r2SCAN+rVV10 predicts that the reaction O-H* + MoOCl4 → O-MoCl4(OH)* on low-cristobalite SiO<sub>2</sub>(101) carrying 4.9 single (non-geminal) silanols per nm² (cell footprint 1.63 nm²) (remark: this method missed its lab check on barriers; a higher saddle may lie on the way) has an activation barrier (from the adsorbed state) of 0.66 eV and a transition-state energy (relative to the separated reactants) of -0.28 eV.
HSE06-D3(BJ)//r2SCAN+rVV10 with a ωB97M-V cluster correction gives the reaction AsH2C(CH3)3(g) → AsHC(CH3)3* + H* (dissociative adsorption) at the two atoms of the upper terrace's last dimer (bare Si and bare Si) on otherwise hydrogen-terminated Si(001) 2x1 surface with rebonded SB-type steps (cell cross-section 4.73 nm² parallel to the surface) (remark: r2SCAN+rVV10 missed its lab check on barriers) an activation barrier (from the adsorbed state) of 0.76 eV, a transition-state energy (relative to the separated reactants) of -0.55 eV and a reverse barrier of 2.19 eV.